crystal & space group & system & functional & remark & result \\
\hline
B2 NiAl & Pm$\bar{3}$m, no. 221 & $\mathrm{Au_{Al}}$ center & r2SCAN meta-GGA & not checked against measurements & isotropic principal value of the elastic dipole (positive if it expands the crystal) 5.2 eV \\
the asymmetric 52.2° grain boundary (5 -11 3)/(-5 -9 7) (Σ31) in fluorite CoSi2 & - & - & r2SCAN meta-GGA & not checked against measurements; may depend on the cell's size & grain boundary energy 1.32 J/m² \\